Compound  Case  Method  Remark  Electron affinity (EA) [eV]
WS₂  2D slab, two layers, parallel, S over S  PBE+D3(BJ)  -  3.9
CdF2  sheet, two layers, parallel, F over Cd  PBE+D3(BJ)  -  5.2
MoS₂  2D slab  PBE+D3(BJ)  -  4.2
ZrS₂  2D slab, two layers, turned 180°, S over S  HSEsol  -  5.3
GaSe  2D slab, two layers, turned 180°, Se over Se  revPBE+D3(BJ)  -  3.8
HgGeSe₂  2D slab, two layers, parallel, Se over Se  DFT (PBEsol)  doubtful: the smearing may have much effect on the result  5.5
InS  2D slab, two layers, turned 180°, S over a hollow  PBE+D3(BJ)  -  4.7
ordered In₀.₅Ga₀.₅Se  2D slab, two layers, parallel, Se over a hollow  HSE06 hybrid DFT  doubtful  4.4
GaTe  sheet, two layers, turned 180°, Te over a hollow  PBE0@PBE  -  3.4
PbSrPI  2D slab  r2SCAN+rVV10  doubtful  5.0
ordered InSe₀.₅S₀.₅  2D slab, two layers, turned 180°, Se over S  PBE+D3(BJ)  doubtful  4.8
MoTe₂  2D slab  HSE06 hybrid DFT  -  3.6
GeSb₂Se₄  2D slab  HSE06 hybrid DFT  doubtful  5.5
ordered GaTe₀.₅Se₀.₅  2D slab, two layers, parallel, Te over Ga  LDA+SOC  doubtful  4.8
BiSbTe₃  2D slab  PBE+D3(BJ)  doubtful  4.3
WSeTe  2D slab, two layers, turned 180°, Te over Se  r2SCAN meta-GGA  doubtful  4.6